DFT results

## NiMnP (space group P-62m, #189), substitutional As on the P site (next to 6 Mn and 3 Ni), 1-in-9 replacement
r2SCAN+rVV10 results
density of states N(E) averaged over approximately E_F ± 0.4 eV: 0.563 states/eV per atom
spin polarization P close to the Fermi level: -20.61 %
total spin moment m_s of the cell: 25.92 Bohr magnetons
maximum local spin moment: 2.915 Bohr magnetons

## Pt3S2Se4 (space group P3m1, #156), neutral vacancy on the Pt sublattice (site 3 of 3), supercell of 36 atoms
optB88-vdW results
density of states N(E) averaged over approximately E_F ± 0.4 eV: 0.380 states/eV per atom

## Ge5C (space group P-1)
GFN1-xTB (tight binding) results
density of states N(E) averaged over approximately E_F ± 0.4 eV: 0.090 states/eV per atom

## CdO (space group Fm-3m), In substituting for Cd, 12.5% In
PBEsol results
density of states N(E) averaged over approximately E_F ± 0.4 eV: 0.061 states/eV per atom

## Ti2InC (space group P63/mmc), neutral Ti-on-In antisite, 32-atom cell
LDA results
density of states N(E) averaged over approximately E_F ± 0.4 eV: 0.522 states/eV per atom

## ordered Sn0.5Ge0.5 (space group F-43m, #216), substitutional B on the Sn site, 1-in-16 replacement
PBEsol results
remark: doubtful
density of states N(E) averaged over approximately E_F ± 0.4 eV: 0.119 states/eV per atom

## PdMnAs (space group P31m, #157), neutral vacancy on the As sublattice (next to 3 Mn and 6 Pd), supercell of 27 atoms
SCAN results
density of states N(E) averaged over approximately E_F ± 0.4 eV: 0.343 states/eV per atom
spin polarization P close to the Fermi level: 17.20 %
total spin moment m_s of the cell: 37.12 Bohr magnetons
maximum local spin moment: 4.204 Bohr magnetons

## InSn3 (space group Fm-3m)
PBE results
remark: doubtful
density of states N(E) averaged over approximately E_F ± 0.4 eV: 0.582 states/eV per atom

## In6PAs3Sb2 (space group P3m1, #156), substitutional Hg on the In site (site 1 of 6), 4.17% Hg doping
PBE+D3(BJ) results
density of states N(E) averaged over approximately E_F ± 0.4 eV: 0.474 states/eV per atom

## W2Ta2CN3 (space group P3m1, #156)
r2SCAN results
density of states N(E) averaged over approximately E_F ± 0.4 eV: 0.220 states/eV per atom

## Mo2Nb2TiN5 (space group P3m1, #156), neutral Ti on the Mo site (site 1 of 2), supercell of 40 atoms
r2SCAN results
density of states N(E) averaged over approximately E_F ± 0.4 eV: 0.294 states/eV per atom

## NiFeB2 (space group Pmn21, #31)
optB88-vdW results
density of states N(E) averaged over approximately E_F ± 0.4 eV: 0.472 states/eV per atom

## TiNbW2Al12 (space group I4/mmm)
PBE results
density of states N(E) averaged over approximately E_F ± 0.4 eV: 0.317 states/eV per atom

## CoAgCu2 (space group P3m1), Fe substituting for Co, 25% Fe
PBEsol results
density of states N(E) averaged over approximately E_F ± 0.4 eV: 0.679 states/eV per atom
spin polarization P close to the Fermi level: -49.53 %
total spin moment m_s of the cell: 7.845 Bohr magnetons
maximum local spin moment: 2.809 Bohr magnetons

## PdZnAl4 (space group I422)
LDA results
density of states N(E) averaged over approximately E_F ± 0.4 eV: 0.346 states/eV per atom

## NiMnZr12Te4 (space group P-62m, #189)
PBE results
density of states N(E) averaged over approximately E_F ± 0.4 eV: 0.798 states/eV per atom
G_VRH: 58.95 GPa
E_Hill: 150.8 GPa
C11: 188.5 GPa
C12: 82.61 GPa
C13: 76.78 GPa

## Hf2ZrBC2 (space group P3m1), Ta substituting for Zr, 1 in 4
PBE results
density of states N(E) averaged over approximately E_F ± 0.4 eV: 0.245 states/eV per atom

## Ti3TaSi3Ge (space group Pmm2, #25)
r2SCAN+SOC results
density of states N(E) averaged over approximately E_F ± 0.4 eV: 0.525 states/eV per atom

## Si2CGe (space group Pm, #6), neutral vacancy on the Ge sublattice (site 1 of 2), supercell of 32 atoms
GFN1-xTB (tight binding) results
density of states N(E) averaged over approximately E_F ± 0.4 eV: 0.226 states/eV per atom

## AuLi2Ge (space group F-43m, #216)
PBE results
density of states N(E) averaged over approximately E_F ± 0.4 eV: 0.250 states/eV per atom

## Sn3ZrHf2Se12, nanosheet
revPBE results
density of states N(E) averaged over approximately E_F ± 0.4 eV: 0.203 states/eV per atom

## Pt2NbSi3 (space group Pmc21, #26), substitutional Zn on the Si site (next to 1 Nb, 5 Pt and 2 Si), 1-in-12 replacement
PBEsol results
density of states N(E) averaged over approximately E_F ± 0.4 eV: 0.395 states/eV per atom

## Al2TiZrSb2 (space group F222, #22), substitutional As on the Sb site, 25% As doping
PBE results
density of states N(E) averaged over approximately E_F ± 0.4 eV: 0.475 states/eV per atom

## ordered GaP0.5Sb0.5 (space group R3m, #160), substitutional Cd on the Ga site (next to 1 P and 3 Sb), 12.5% Cd doping
r2SCAN results
density of states N(E) averaged over approximately E_F ± 0.4 eV: 0.144 states/eV per atom